Calculated properties

Task: estimate the HSE06+D3(BJ) result for monoclinic C6H6N2OSe2 (space group P2_1) (using the C6H6N2OS2 cell parameters).
Answer: computed electronic band gap 1.86 eV

Task: estimate the DFT (LDA) result for Ni7Co (space group R-3m) (remark: doubtful: it includes the strain energy of another functional's geometry).
Answer: ΔH_f 0.13 eV/atom

Task: estimate the MACE-MPA-0 (machine-learned potential) result for tetragonal Ni6CrGe (space group P4/mmm).
Answer: ΔH_f -0.13 eV/atom

Task: estimate the WC result for rhombohedral Ni3Te4 (space group R-3m) (at p = 15 GPa).
Answer: D(E) averaged from about 0.2 eV below to about 0.2 eV above E_F 0.644 states/eV per atom